[r²SCAN+U] tristrontium tungstate [#15]: heat of formation = -2.99 eV atom⁻¹